First-principles data

Calculations on Be4BPS4 (R3m) with HSE06 yield a computed band-gap energy of 3.42 eV.
With r²SCAN+rVV10, we obtain for CaHg4K6Se4 (P-43m) a mean atomic volume of 31.8 Å3/atom.
Calculations on spinel CdGa2O4 (Fd-3m) with a fit to the RPA's screening (on r²SCAN's bands) yield a range-separation parameter of 1.43 Å⁻¹.
Calculations on O5Sb2Si (Cmc2_1) with r²SCAN+rVV10 yield a self-trapped hole (STH) binding energy of 0.43 eV and a single-particle level of the hole polaron measured from the VBM of 1.50 eV.
Calculations on WMoTe4 (Cm) with HSE06 yield a computed band-gap energy of 1.20 eV.
Calculations on a Mo2O8SmTl(010) slab (Pbcn) with r²SCAN+rVV10 (remark: 4f levels left out) yield a semilocal electron affinity χ = E_vac − EC of 3.27 eV and an ionization potential (semilocal DFT) of 6.60 eV.
Calculations on ordered Mg0.9375Cd0.0625O (R-3m) with HSE06 yield a mean atomic volume of 9.5 Å3/atom.
Calculations on CuO6Sc3 (Ia-3) with r²SCAN yield a mean atomic volume of 11.4 Å3/atom.
Calculations on La2InAlTa2O10 (C2/c) with r²SCAN yield a net magnetization of 0.00 μ_B/atom.
With r²SCAN+rVV10, we obtain for S13Ti7 (P321) a mean atomic volume of 21.6 Å3/atom.
Calculations on K2S4SbSeV (Pnma) with r²SCAN+rVV10 yield a computed direct gap Eg^dir of 1.51 eV.
Calculations on O6SbScZn2 (R3) with r²SCAN yield a density of 5.89 g/cc, an energy relative to competing phases of 8 meV/atom and an energy of cohesion of 4.84 eV per atom.